{"compound": "In4NiIr", "space_group": "No. 123", "system": "cell parameters taken from IrNiSn4", "method": "DFT-LDA", "density of states within about 0.2 eV of the Fermi energy [states/eV per atom]": 0.478}
{"compound": "Ga3NiRh2Zr3", "space_group": "No. 189", "method": "hybrid DFT (HSE06)", "density of states within about 0.2 eV of the Fermi energy [states/eV per atom]": 0.308}
{"compound": "GaNi2Ag", "space_group": "No. 123", "method": "DFT (r2SCAN)", "density of states within about 0.2 eV of the Fermi energy [states/eV per atom]": 0.315}
{"compound": "InZr2N", "space_group": "No. 194", "method": "vdW-DF3-opt2", "density of states within about 0.2 eV of the Fermi energy [states/eV per atom]": 0.415}
{"compound": "NiRh3Ca2", "space_group": "No. 166", "system": "uniaxial strain ε = +2% along [1-100]", "method": "MGGAC", "density of states within about 0.2 eV of the Fermi energy [states/eV per atom]": 0.743}
{"compound": "RbNaZnF6", "space_group": "P312", "method": "r2SCAN+SOC", "remark": "doubtful: a missing or small moment may come from starting with too little spin, or none", "density of states within about 0.2 eV of the Fermi energy [states/eV per atom]": 1.222}
{"compound": "NbTiPb2O6", "space_group": "No. 123", "system": "(001) in-plane biaxial strain of +2%", "method": "HISS", "density of states within about 0.2 eV of the Fermi energy [states/eV per atom]": 0.208, "E_strain [meV per atom]": 11.96, "average in-plane normal stress (+ tensile, − compressive) [GPa]": 7.411}
{"compound": "PdPtNb2", "space_group": "No. 123", "method": "optB88-vdW", "density of states within about 0.2 eV of the Fermi energy [states/eV per atom]": 0.750}